Computed values

Task: estimate the MVS result for trigonal V2PbSrO8 in P-3.
Answer: calculated minimum direct energy gap 3.333 eV

Q: What does GW (G₀W₀@HSE06) give for monoclinic C10H6O6 in C2/c (at 1 GPa)?
A: The calculated minimum direct energy gap is 4.930 eV.

Q: What does HSE06+D3(BJ) give for triclinic CH8N4O4S in P-1 (at 2 GPa)?
A: The calculated minimum direct energy gap is 7.027 eV.

Task: estimate the SG4 result for trigonal Be4Mg2Se3Te3 in P3m1 (on the lattice of Cd2Be4Se3Te3).
Answer: calculated minimum direct energy gap 1.043 eV

Task: estimate the HISS result for triclinic C6H12N2O8 in P-1 (at 4 GPa).
Answer: calculated minimum direct energy gap 6.571 eV

Q: What does DD-r²SCANH give for monoclinic C13H11Br2N2Sb in Cm (-1% biaxial strain in the (001) plane)?
A: The calculated minimum direct energy gap is 4.248 eV.

Task: estimate the r²SCAN+D4 result for CH8N4O4Te in P-1.
Answer: calculated minimum direct energy gap 3.412 eV

Task: estimate the HSE12 result for rhombohedral YBr3 (yttrium(III) bromide) in R-3.
Answer: calculated minimum direct energy gap 5.798 eV

Task: estimate the HSE result for rhombohedral Zn4HgSSe4 in R3m.
Answer: calculated minimum direct energy gap 1.220 eV

Task: estimate the GFN1-xTB (tight binding) result for cubic B4As3N in P-43m.
Answer: calculated minimum direct energy gap 1.431 eV

Q: What does evGW@r²SCAN give for B3P2As in Pmm2 (at 4 GPa)?
A: The calculated minimum direct energy gap is 2.011 eV.

Task: estimate the HSEsol result for orthorhombic GaMnSi in Pnma.
Answer: calculated minimum direct energy gap 1.952 eV

Q: What does r²SCAN0 give for rhombohedral GeZrO3 in R3m?
A: The calculated minimum direct energy gap is 5.682 eV.

Task: estimate the DD-PBE0 result for orthorhombic CdBaH4F8 in F222.
Answer: calculated minimum direct energy gap 11.25 eV

Q: What does HSE06@PBE give for trigonal Ga8Te3Se5 in P3m1 (+1.5% biaxial strain in the (0001) plane)?
A: The calculated minimum direct energy gap is 0.739 eV.

Q: What does HSE06+D3(BJ) give for monoclinic C8H6N2S6 in P2_1/c?
A: The calculated minimum direct energy gap is 1.364 eV and the directional harmonic mean hole mass ⟨1/m_h*⟩⁻¹ is 1.000 m_e.